a (100)-oriented Sr₂HfSnO₆ surface (I4/m) (11.3 Å film) was studied in r2SCAN+D3(BJ), where its γ_surf equals 1.59 J/m².

Within PBE, a (11-20)-oriented ordered Cd₀.₅Zn₀.₅Se surface (R3m) (8.3 Å film) (remark: doubtful: it includes the strain energy of another functional's geometry) is found to have a γ_surf of 0.23 J/m².

a (110)-oriented L10 MnGa surface (P4/mmm) (5.7 Å film) was studied in PBEsol, where its γ_surf equals 1.77 J/m².

a (11-20)-oriented ordered AlP₀.₅As₀.₅ surface (R3m) (7.9 Å film) was studied in SevenNet-0 (machine-learned potential), where its γ_surf equals 0.69 J/m².

a (10-11)-oriented hcp yttrium surface (13.6 Å film) was studied in vdW-DF-C09, where its γ_surf equals 1.32 J/m².

a (11-20)-oriented Co₂NiSi₆ surface (P-3m1) (3.8 Å film) was studied in PBEsol, where its γ_surf equals 1.78 J/m².

Within PBEsol, a (111)-oriented fcc silver surface (18.7 Å film) is found to have a γ_surf of 1.00 J/m². Experimentally, Ag (Fm-3m) has a mean surface energy of 1.12 J/m² (solid at melting point).

Within r2SCAN+D3(BJ), the (110) surface of tetragonal SrC2 (I4/mmm) (8.7 Å film) is found to have a γ_surf of 0.50 J/m².

Within AM05, a (11-20)-oriented Cd₂Hg₂SeTe₃ surface (P3m1) (11.3 Å film) (remark: doubtful: it includes the strain energy of another functional's geometry) is found to have a γ_surf of 0.15 J/m².

Within PBEsol, a (110)-oriented TiRuNiAl surface (P4mm) (6.4 Å film) is found to have a γ_surf of 2.14 J/m².

The (10-10) surface of InAlS3 (R-3) (7.3 Å film) was studied in PBE+D3 (remark: doubtful: it includes the strain energy of another functional's geometry), where its γ_surf equals 0.41 J/m².

The (100) surface of CoCuSi2 (Pmn21) (6.8 Å film) was studied in SevenNet-0 (machine-learned potential), where its γ_surf equals 1.24 J/m².